Simulation summary

compound, functional, remark, energy barrier of the proposed pathway from the adsorbed reactant [eV], "apparent activation energy along the proposed path, relative to the reactant in the gas phase [eV]"
the reaction Al(N(CH3)2)(CH3)2* → Al(N(CH3)2)(CH3)* + CH3* on Al-terminated D023-ZrAl3(110), RPBE//rev-vdW-DF2, "no saddle, as the path falls straight to the products; the top lies below the separated reactants or products", -0.04, -0.83